With HSE, we obtain for orthorhombic CsTlZnSiTe4 (space group Fdd2) an energy of formation of -0.55 eV/atom.